DFT results

crystal  symmetry  system  method  result
tetragonal Al₂Ni₃PdHf₂  P-4m2  neutral nickel-on-hafnium antisite, 32 atoms per supercell  DFT-PBEsol  DOS within ~0.4 eV of E_F 0.633 states/eV per atom
hexagonal SnInNi₆  P-6m2  -  AM05  DOS within ~0.4 eV of E_F 1.116 states/eV per atom
tetragonal TiYMg₆  P4/mmm  lanthanum substituting for yttrium, on 1 of 4 sublattice sites  DFT-PBEsol  spin polarization near E_F 2.56 %; largest atomic spin magnetic moment 1.358 μB
trigonal Fe₆BSi₂  P31m  -  DFT (r2SCAN)  a-axis lattice constant 6.158 angstrom; unit-cell parameter c 2.929 angstrom
monoclinic Mo₂AsS₂  P2₁/m  (010) slab, thickness t = 6.3 Å  hybrid DFT (HSE06)  DOS within ~0.2 eV of E_F 0.299 states/eV per atom
trigonal Ga₃AuSc₂  P3m1  -  DFT-PBEsol  formation energy -0.72 eV per atom
RbInMo2O8  P-3m1  F substituting for O (1-fold site), 1 in 24  DFT (r2SCAN)  calculated maximum bandgap in the neighbourhood of the Fermi energy 3.070 eV; calculated electronic gap between occupied and empty levels 1.335 eV
AgCu9  C2/m  (100) surface, 12.1 Å film  DFT (r2SCAN)  mean nearest-neighbour distance 2.478 angstrom; slab thickness between the outermost nuclei 11.22 angstrom; minimum atomic pair distance r_min 2.411 angstrom
rhombohedral Zn₆MgS₇  R3m  arsenic substituting for sulfur (site 7 of 7), on 1 of 21 sublattice sites  r2SCAN+D4  net spin magnetization integrated over the cell 1 μB; largest atomic spin magnetic moment 0.372 μB
hexagonal GaMnMoC  P6₃mc  boron substituting for carbon, on 1 of 8 sublattice sites  r2SCAN+rVV10  DOS within ~0.4 eV of E_F 0.430 states/eV per atom; spin polarization near E_F -26.24 %; net spin magnetization integrated over the cell 17.6 μB; largest atomic spin magnetic moment 2.635 μB
rhombohedral Pd₃Pt₅  R-3m  neutral platinum vacancy (site 1 of 3), 32 atoms per supercell  DFT-PBEsol  DOS within ~0.4 eV of E_F 1.581 states/eV per atom
rhombohedral BiSc₂LiO₆  R3  neutral scandium vacancy (site 2 of 2), 40 atoms per supercell  DFT-PBEsol  net spin magnetization integrated over the cell 3 μB; largest atomic spin magnetic moment 0.544 μB